C(ads) on Mo(110) with an existing CO coverage of 12.5 nm⁻², 1.12 nm² cell by rev-vdW-DF2 => minimum bond length from adsorbed-species carbon to surface molybdenum 1.95 Å